Calculated properties

am-InGaZnO4, O atom (of a hydroxyl; neighbours Ga at 2.02 Å (which has 5 O), In at 2.28 Å (6 O), In at 2.33 Å (5 O); H at 0.983 Å; 0.98 Å from the defect) at interstitial H (charge +1; as a hydroxyl; nearest metals In at 2.5 Å, In at 2.7 Å, In at 2.7 Å, Ga at 2.7 Å and Ga at 2.8 Å) | HSE06 on r2SCAN geometries (remark: such values missed their lab check; a learned potential made the glass) | ¹⁷O QCC (C_Q): -5.05 MHz | quadrupolar asymmetry: 0.58